Calculated properties

crystal & space group & system & functional & ionisation energy [eV] \\
\hline
cubic Ca$_{3}$N$_{2}$ & Ia-3 & (211) surface, terminated by half a plane of Ca$_{2}$N$_{2}$, with CaN beneath, from the bulk band edges & r2SCAN meta-GGA & 3.15 \\